First-principles data

When Mo((CH3)3CN)(N(CH3)2)2 adsorbed on Si-terminated Mo5Si3(110) is calculated with rev-vdW-DF2, the shortest interfacial Mo–Si bond, adsorbate Mo to surface Si is 2.45 Å, the shortest bond between an Mo atom of the adsorbate and an Mo atom of the surface is 2.92 Å, the shortest interfacial N–Mo bond, adsorbate N to surface Mo is 2.12 Å, the shortest interfacial N–Si bond, adsorbate N to surface Si is 1.86 Å, the longest C–C bond in the adsorbed species is 1.54 Å and the r_max(Mo–N), adsorbate-internal bonds is 2.45 Å.